DFT results

According to r2SCAN+D3(BJ)-ATM, Ca6S5Se (C2/m) (at 6 GPa) has a cell volume per atom of 21.4 Å3/atom.
At the r2SCAN+rVV10 level, Pt3VSe2Te6 (P3m1) shows a cell volume per atom of 24.8 Å3/atom.
According to r²SCAN, ZnHgTi2O6 (R3) (+1.2% uniaxial strain along [0001]) has a cell volume per atom of 11.3 Å3/atom.
According to HSEsol+SOC, delafossite PdCoO2 (+0.8% biaxial strain in the (10-10) plane) has a cell volume per atom of 10.0 Å3/atom.
According to GGA-PBEsol, Ta2WSi6 (C222) has a cell volume per atom of 14.0 Å3/atom.
According to GGA-PBEsol, InGa3As3N (Pm) has a cell volume per atom of 20.6 Å3/atom.
According to PET-OMAD-S (machine-learned potential), Ti2Pd2InGa (P-6m2) has a cell volume per atom of 15.9 Å3/atom.
At the r²SCAN level, Hg4SiGe3 (Pmm2) shows a cell volume per atom of 27.0 Å3/atom.
According to r2SCAN+D3(BJ), PbBrI (R-3m) (at 3 GPa) has a cell volume per atom of 34.4 Å3/atom.
According to OFR2, InSnSb (P3m1) (-1.5% uniaxial strain along [0001]) has a cell volume per atom of 28.3 Å3/atom.
According to r²SCAN, BaAg2TiF8 (P2/m) (at 2 GPa) has a cell volume per atom of 14.9 Å3/atom.
At the GGA-PBEsol level, Zr6AgP2 (P-62m) shows a cell volume per atom of 19.0 Å3/atom.